Computed values

Measurements on HfO2 (phase not stated) find an electronic permittivity of 4 (from refractive index squared) and a refractive index of 1.95 (infrared). fluorite HfO₂ was studied in hybrid DFT (HSE06), where its ε∞ equals 4.58, its refractive index equals 2.14, its n_max − n_min equals 0.000, its sub-gap reflectivity R equals 0.132 and its electronic polarizability equals 4.20 Å³ per formula unit.
orthorhombic ZnScAlS₄ in Imma, orthorhombic was studied in hybrid DFT (HSE06), where its ε∞ equals 5.98, its refractive index equals 2.45, its n_max − n_min equals 0.036, its sub-gap reflectivity R equals 0.176 and its electronic polarizability equals 20.2 Å³ per formula unit.
Within HSE06 + spin-orbit coupling, electrons in tetragonal SrB₂C₂ in I4/mcm, tetragonal is found to have a peak thermoelectric power factor per relaxation time at 300 K of 6.9 ×10¹⁰ W/(m K² s), a peak thermoelectric power factor per relaxation time at 600 K of 23 ×10¹⁰ W/(m K² s) and a peak thermoelectric power factor per relaxation time at 900 K of 53 ×10¹⁰ W/(m K² s).
Within DFT (r2SCAN), tetragonal PdCuAsO in P4/nmm, tetragonal is found to have a maximum phonon frequency of 525 cm^-1, a ⟨ωph⟩ of 206 cm^-1, a θD (from mean phonon frequency) of 396 K, a largest phonon DOS gap of 0 cm^-1, an energy of zero-point lattice vibrations of 38.4 meV per atom and a specific heat cv at 298 K of 0.345 J g⁻¹ K⁻¹.